First-principles data

1. CsNaPdO2 [C2/m]: DFT-PBEsol mean distance from the Na site to its 4 nearest neighbours 2.288 Å
2. monoclinic HgNa$_2$S$_3$SiTe [Cm, no. 8]: DFT-HSE06 mean distance from the Na site to its 4 nearest neighbours 2.870 Å
3. monoclinic CaNa$_2$SSiTe$_3$ [Cm, no. 8]: DFT-r2SCAN mean distance from the Na site to its 4 nearest neighbours 3.191 Å